Sc2O3 (R3m) (-1.2% uniaxial strain along [11-20]) was studied in r2SCAN meta-GGA, where its hole mass (harmonic mean over directions) equals 0.996 m_e.
GaB3N2Sb2 (Pmm2) was studied in rVV10 (remark: doubtful), where its lattice constant b equals 6.254 Å.
BaCdFeH6 (F-43m) was studied in r2SCAN meta-GGA, where its calculated band gap equals 1.86 eV.
Within r2SCAN meta-GGA, Cd4Zn2S3Se3 (P3m1) is found to have an energy of formation of -0.78 eV/atom.
Zr3MoN4 (Cmmm) was studied in GGA-PBEsol, where its lattice constant a equals 6.296 Å, its lattice constant b equals 8.973 Å, its lattice constant c equals 3.193 Å, its density equals 7.837 g/cm³, its mean distance to the nearest neighbour equals 2.236 Å and its shortest distance from N to its first shell of neighbours equals 2.225 Å.
Within GGA-PBEsol, Co3Pd (P-6m2) is found to have a Drude plasma energy (along c) of 5.450 eV, a resistivity times mean free path, ρλ (mean over directions) of 6.942 10⁻¹⁶ Ω m², a resistivity times mean free path, ρλ (in the basal plane) of 6.698 10⁻¹⁶ Ω m² and a resistivity times mean free path, ρλ (along c) of 7.487 10⁻¹⁶ Ω m².
Within r2SCAN meta-GGA, a sheet of CoCl2 is found to have an electron affinity of 5.35 eV.
In3GaSe3S (P3m1) (-4.5% biaxial strain in the (0001) plane, other dimensions held) was studied in PET-OMat-S+D3(BJ) (machine-learned potential) (remark: without LO-TO splitting), where its top optical phonon equals 301 cm-1.